{"compound": "bare (111)-oriented copper surface", "system": "Si atom (bonded to 3 C and Cl) of intact adsorbed SiMe3Cl, adsorbed at a surface density of 1.14 × 10¹⁴ per cm²", "method": "r2SCAN ΔSCF on r2SCAN+rVV10 geometries", "remark": "not checked against measurements", "initial-state part of the Si 2p3/2 shift (relative to Si bonded to 3 C and Cl in gaseous SiMe3Cl, after adding the adsorbate-free surface's work function) [eV]": 1.09}
{"compound": "Ru(0001), with a quarter layer of O in hcp hollows (2×2)", "system": "Si atom (bonded to N and 3 C; one of 2 alike) of intact adsorbed SiMe3(NHSiMe3), coverage 0.99 per nm²", "method": "r2SCAN ΔSCF on r2SCAN+rVV10 geometries", "remark": "not checked against measurements", "initial-state part of the Si 2p3/2 shift (relative to Si bonded to N and 3 C in gaseous SiMe3(NHSiMe3), after adding the adsorbate-free surface's work function) [eV]": 1.28}
{"compound": "β-Si3N4(0001) with 6.0 NH2 and 6.0 NH per nm²", "system": "Si atom (in SiH2; bonded to 2 H, and to N of the surface) of the adsorbed product of the step N-SiH3* + H → N-SiH2* + H2 (earlier: SiH3(NiPr2) binds at N-H and loses NiPr2 as HNiPr2), coverage 0.67 per nm²", "method": "r2SCAN ΔSCF on r2SCAN+rVV10 geometries", "remark": "its lab check passed, but had no case like this; the product may have lower forms", "ΔBE_initial(Si 2p3/2) vs. substrate peak [eV]": -0.04}
{"compound": "bare (100)-oriented silicon surface with asymmetric dimers in a primitive (2×2) pattern", "system": "Si atom (bonded to 3 C and Cl) of intact adsorbed SiMe3Cl, adsorbed at a surface density of 0.85 × 10¹⁴ per cm²", "method": "r2SCAN ΔSCF on r2SCAN+rVV10 geometries", "remark": "not checked against measurements; at best metastable, as a reacted form is lower", "initial-state part of the Si 2p3/2 shift (relative to Si bonded to 3 C and Cl in gaseous SiMe3Cl) [eV]": 1.60}
{"compound": "Si0.5Ge0.5(100)-p(2×2) (clean, asymmetric-dimer model)", "system": "Si atom (in H2ISi; bonded to 2 H and I, and to Ge of the surface) of reacted SiH2I2 (split into H2ISi (on Ge and Si) and I (on Si)), adsorbed at a surface density of 0.82 × 10¹⁴ per cm²", "method": "r2SCAN ΔSCF on r2SCAN+rVV10 geometries", "remark": "its lab check passed, but had no case like this; one random arrangement of the alloy; other products may be lower", "ΔBE_initial(Si 2p3/2) vs. substrate peak [eV]": 1.08}
{"compound": "bare (110)-oriented tungsten surface", "system": "Si atom (bonded to 3 C and Cl) of intact adsorbed SiMe3Cl, adsorbed at a surface density of 0.88 × 10¹⁴ per cm²", "method": "r2SCAN ΔSCF on r2SCAN+rVV10 geometries", "remark": "not checked against measurements; at best metastable, as a reacted form is lower", "initial-state part of the Si 2p3/2 shift (relative to Si bonded to 3 C and Cl in gaseous SiMe3Cl, after adding the adsorbate-free surface's work function) [eV]": 1.45}
{"compound": "Ir(111) slab with a p(2×2) array of O adatoms in threefold fcc positions (¼ monolayer)", "system": "Si atom (bonded to N and 3 C) of intact adsorbed SiMe3(NMe2), adsorbed at a surface density of 0.98 × 10¹⁴ per cm²", "method": "r2SCAN ΔSCF on r2SCAN+rVV10 geometries", "remark": "not checked against measurements; at best metastable, as a reacted form is lower", "initial-state part of the Si 2p3/2 shift (relative to Si bonded to N and 3 C in gaseous SiMe3(NMe2), after adding the adsorbate-free surface's work function) [eV]": 1.78}